Computed values

| crystal | space group | system | functional | remark | electronic density of states near the Fermi level (within about 0.4 eV) [states/eV per atom] |
|---|---|---|---|---|---|
| Sr4MgZn3Ge4 | Imm2, orthorhombic | - | DFT-r2SCAN | - | 0.192 |
| HfZr2Pd4As4 | Pm | +1.5% uniaxial strain along [001] | DFT-r2SCAN | doubtful: the average over energy may be far from the value at the Fermi level itself, and can even change the other way | 0.206 |
| Os2PO5 | I41/amd, tetragonal | - | BLYP | - | 0.115 |
| TaNbZr2Se6Te2 | P3m1, trigonal | - | r2SCAN+rVV10 | - | 0.399 |